Computed values

We ran r2SCAN+rVV10 on C9H9ClO3 (P21) and found that its mean Bader charge (C) is 0.30 e, its mean Bader charge (H) is 0.13 e, its mean Bader charge (O) is -1.21 e and its mean Bader charge (Cl) is -0.28 e.